r2SCAN+rVV10 run on a (001) superlattice of perovskite SrTiO3 and SrHfO3, 1 and 3 cation planes in turn, stress-free, space group Pc (remark: not checked against measurements) finished: largest displacement of O from its ideal site = 0.50 Å
r2SCAN+rVV10 run on 8-formula-unit SrHfO3 perovskite supercell with 1 Ge substituted for Hf, sp. gr. R-3, zero applied stress (remark: not checked against measurements; functionals give different space groups) finished: largest displacement of O from its ideal site = 0.48 Å